Formula	Space group	Case	Theory	Remark	Result
triclinic Al$_8$As$_5$Sb$_3$	#1	Ge incorporated on the Sb sublattice (GeSb) (site 3 of 3), 1 in 6	r2SCAN	doubtful	substitution energy 0.92 eV
orthorhombic Ta$_2$Au	#69	(010) surface, 10.6 Å film	PBEsol	-	vacuum work function 4.59 eV
Ta6C3N	R3	Ge substituting for C (site 3 of 3), 1 in 12	r2SCAN	-	cell parameter a 5.464 Å; lattice parameter c 15.12 Å; ⟨d⟩ from the doped site to its 6 NNs 2.432 Å; change in cell volume per atom 2.985 %
tetragonal Sn$_4$GeTe$_5$	#79	(100) surface, 19.7 Å film	LDA	-	conduction band minimum below the vacuum level 4.05 eV